Computed values

When La4N3F3 (space group P2/m) is calculated with PBEsol, the formation energy is -2.5 eV/atom.